First-principles data

## L12 InPt3 (space group Pm-3m, No. 221), +1.2% strain applied along the [001] axis
WC results
density of states N(E) averaged over approximately EF ± 0.2 eV: 0.774 states/eV per atom
average band velocity magnitude at EF: 3.858 10⁵ m/s

## L12 PtNi3 (space group Pm-3m), -2% biaxial strain in the (110) plane
DFT (PBEsol) results
density of states N(E) averaged over approximately EF ± 0.2 eV: 1.590 states/eV per atom
average band velocity magnitude at EF: 2.563 10⁵ m/s
electron spin polarization in an energy window around EF: -59.10 %
largest atomic spin magnetic moment: 0.701 μB
total energy per atom referenced to zero strain: 13.07 meV atom⁻¹
mean biaxial stress (tension positive): -9.056 GPa

## MoZn4 (space group Im-3m)
r2SCAN meta-GGA results
density of states N(E) averaged over approximately EF ± 0.2 eV: 0.541 states/eV per atom
electron spin polarization in an energy window around EF: -40.40 %
largest atomic spin magnetic moment: 1.411 μB

## Al3Ba2Si (space group P-6m2, No. 187)
optPBE-vdW results
density of states N(E) averaged over approximately EF ± 0.2 eV: 0.697 states/eV per atom

## NiIrZrZn (space group F-43m, No. 216), constrained to the MgZrIrNi lattice
rSCAN results
density of states N(E) averaged over approximately EF ± 0.2 eV: 0.622 states/eV per atom
average band velocity magnitude at EF: 4.267 10⁵ m/s

## Ta2CO (space group P3m1)
DFT-LDA results
density of states N(E) averaged over approximately EF ± 0.2 eV: 0.175 states/eV per atom
average band velocity magnitude at EF: 3.158 10⁵ m/s

## GaRuY (space group P-6m2, No. 187)
HSE06 hybrid DFT results
density of states N(E) averaged over approximately EF ± 0.2 eV: 0.515 states/eV per atom
average band velocity magnitude at EF: 6.071 10⁵ m/s

## TaSn3C (space group Pm-3m, No. 221)
DFT (PBEsol) results
density of states N(E) averaged over approximately EF ± 0.2 eV: 0.857 states/eV per atom

## RuRh2 (space group Immm, No. 71), constrained to the Rh2Ni lattice
vdW-DF-cx results
density of states N(E) averaged over approximately EF ± 0.2 eV: 0.877 states/eV per atom
average band velocity magnitude at EF: 5.210 10⁵ m/s

## CsCl-type CoSi (space group Pm-3m, No. 221), +1% strain applied along the [001] axis
MS0 results
density of states N(E) averaged over approximately EF ± 0.2 eV: 0.127 states/eV per atom
electron spin polarization in an energy window around EF: 42.29 %
largest atomic spin magnetic moment: 0.964 μB
total energy per atom referenced to zero strain: 0.830 meV atom⁻¹
uniaxial stress (tension positive): 2.438 GPa

## W4Ta (space group R-3m, No. 166)
DFT-LDA results
density of states N(E) averaged over approximately EF ± 0.2 eV: 0.396 states/eV per atom

## ZnNiMg (space group Imma, No. 74), constrained to the MgIrZn lattice
DFT (PBEsol) results
density of states N(E) averaged over approximately EF ± 0.2 eV: 0.440 states/eV per atom
free-carrier plasma energy averaged over all directions: 4.963 eV
direction-averaged resistivity scaling figure of merit (ρ0λ): 12.55 10⁻¹⁶ Ω m²

## Pd3TeS3Se2 (space group Cm, No. 8)
r2SCAN-L results
density of states N(E) averaged over approximately EF ± 0.2 eV: 0.395 states/eV per atom

## Al2TiW5 (space group P-4m2, No. 115)
optB88-vdW results
density of states N(E) averaged over approximately EF ± 0.2 eV: 0.500 states/eV per atom

## merenskyite (PdTe2)
TM results
density of states N(E) averaged over approximately EF ± 0.2 eV: 0.482 states/eV per atom
average band velocity magnitude at EF: 6.489 10⁵ m/s

## LaNi4Zn (space group Cmmm)
LDA (VWN) results
density of states N(E) averaged over approximately EF ± 0.2 eV: 0.666 states/eV per atom

## ordered ZrS0.5Se0.5Te (space group P3m1, No. 156), at 1.5 GPa
HSE06+D3(BJ) results
density of states N(E) averaged over approximately EF ± 0.2 eV: 0.138 states/eV per atom

## AuPtW (space group I4mm, No. 107)
r2SCAN meta-GGA results
density of states N(E) averaged over approximately EF ± 0.2 eV: 0.488 states/eV per atom
average band velocity magnitude at EF: 5.946 10⁵ m/s
free-carrier plasma energy averaged over all directions: 5.783 eV
bare in-plane plasma frequency ωp,ab: 6.144 eV
direction-averaged resistivity scaling figure of merit (ρ0λ): 10.15 10⁻¹⁶ Ω m²
basal-plane ρλ: 9.026 10⁻¹⁶ Ω m²

## ordered Zr0.25Hf0.75C (space group Pmmm, No. 47)
DFT (PBEsol) results
density of states N(E) averaged over approximately EF ± 0.2 eV: 0.143 states/eV per atom

## MoZrSe3Te (space group P3m1, No. 156)
HSE06 hybrid DFT results
density of states N(E) averaged over approximately EF ± 0.2 eV: 0.255 states/eV per atom

## ordered GaP0.5Sb0.5 (space group P3m1, No. 156), -0.5% strain applied along the [1-100] axis
mBEEF results
density of states N(E) averaged over approximately EF ± 0.2 eV: 0.025 states/eV per atom

## A15 Nb3Sb, +2.4% (110) biaxial strain, out-of-plane dimension fixed
HSE06 hybrid DFT results
density of states N(E) averaged over approximately EF ± 0.2 eV: 0.302 states/eV per atom
total energy per atom referenced to zero strain: 26.90 meV atom⁻¹
mean biaxial stress (tension positive): 9.269 GPa

## CMn2 (space group P-3m1, No. 164), constrained to the CV2 lattice
DFT (PBEsol) results
density of states N(E) averaged over approximately EF ± 0.2 eV: 0.649 states/eV per atom
average band velocity magnitude at EF: 2.661 10⁵ m/s
electron spin polarization in an energy window around EF: 20.38 %
largest atomic spin magnetic moment: 2.040 μB

## ordered W0.5Mo0.5Pt2 (space group P4/mmm, No. 123), +0.8% strain applied along the [001] axis
OFR2 results
density of states N(E) averaged over approximately EF ± 0.2 eV: 0.682 states/eV per atom
total energy per atom referenced to zero strain: 0.871 meV atom⁻¹
uniaxial stress (tension positive): 2.376 GPa

## NiRhNb (space group P6_3/mmc, No. 194)
r2SCAN meta-GGA results
density of states N(E) averaged over approximately EF ± 0.2 eV: 0.515 states/eV per atom

## Mo2RuAg (space group P4mm)
TM results
density of states N(E) averaged over approximately EF ± 0.2 eV: 0.912 states/eV per atom
average band velocity magnitude at EF: 2.704 10⁵ m/s

## TaBe (space group Cmcm, No. 63), constrained to the BeZr lattice
DFT (PBEsol) results
density of states N(E) averaged over approximately EF ± 0.2 eV: 0.685 states/eV per atom
average band velocity magnitude at EF: 4.349 10⁵ m/s
free-carrier plasma energy averaged over all directions: 4.924 eV
direction-averaged resistivity scaling figure of merit (ρ0λ): 9.905 10⁻¹⁶ Ω m²

## Pb2SnCGe2 (space group I-4m2, No. 119)
DFT-LDA results
density of states N(E) averaged over approximately EF ± 0.2 eV: 0.294 states/eV per atom

## ordered TiPdNiIn0.5Al0.5 (space group P-4m2, No. 115), constrained to the Ti2Pd2Au2InAl lattice
HSE06 hybrid DFT results
density of states N(E) averaged over approximately EF ± 0.2 eV: 0.579 states/eV per atom

## GaIr2Sc (space group Fm-3m, No. 225)
PBEsol+SOC results
density of states N(E) averaged over approximately EF ± 0.2 eV: 0.112 states/eV per atom

## Ti4GeC2S (space group P-6m2, No. 187)
rev-vdW-DF2 results
density of states N(E) averaged over approximately EF ± 0.2 eV: 0.402 states/eV per atom

## Sn2AuCu2Ag (space group I4mm, No. 107)
vdW-DF-cx results
density of states N(E) averaged over approximately EF ± 0.2 eV: 0.301 states/eV per atom